Simulation summary

* Ni3Rb2S4 (P63/mmc, hexagonal): r2SCAN field gradient Vzz (Rb) 1.20 ×10²¹ V/m², field gradient's asymmetry (Rb) 0.00, quadrupole coupling size (Rb) 3.87 MHz, highest NQR line (Rb) 1.94 MHz, field gradient Vzz (Ni) -11.6 ×10²¹ V/m², field gradient's asymmetry (Ni) 0.48